Within HISS+SOC, Al5 As4 Sb1 (R3m) is found to have a volume of 23.9 Å³/atom.

Within r2SCAN, Al3 As1 In4 P6 (Cm) is found to have a volume of 23.7 Å³/atom.

Pd5 Ti3 (P4/mmm) ((001) plane strained biaxially by +3%, remaining dimensions unchanged) was studied in r2SCAN, where its lowest optical phonon at the zone centre (negative if imaginary) equals 52.84 cm⁻¹.

AgGaI4 (I-4) was studied in r2SCAN, where its lowest optical phonon at the zone centre (negative if imaginary) equals 27.16 cm⁻¹, its mean lattice thermal conductivity at 300 K equals 0.238 W/(m K), its lattice thermal conductivity across the c axis at 300 K equals 0.201 W/(m K), its lattice thermal conductivity along the c axis at 300 K equals 0.313 W/(m K) and its mean lattice thermal conductivity at 300 K with a single isotope of each element equals 0.238 W/(m K).